Task: estimate the rev-vdW-DF2 result for the band of the bend of OH bonded to Si (one mode per cell) at the reacting site before the step Hf-O-H* + GaMe3 → Hf-O-GaMe2* + CH4 (earlier: HfCl4 binds at O-H and loses Cl as HCl, then H2O replaces the grafted group's Cl with OH, releasing HCl (three times)) on SiO$_{2}$(101) (α-cristobalite, 4.9 single silanols/nm²) (1.6 nm² surface cell) (remark: such values missed their lab check in r2SCAN+rVV10).
Answer: harmonic vibrational wavenumber ν̃ 1073 1/cm